DFT results

## indium aluminum vanadium oxide In2AlVO6 [R3, no. 146]
r2SCAN+U results
closest Al–O contact distance: 1.89 Å
closest V–O contact distance: 1.99 Å
closest In–O contact distance: 2.10 Å

## Ca3 O8 P2 [Amm2, no. 38]
DFT (r2SCAN) results
average partial charge on calcium by Bader partitioning: 1.64 e
average partial charge on phosphorus by Bader partitioning: 3.86 e
average partial charge on oxygen by Bader partitioning: -1.58 e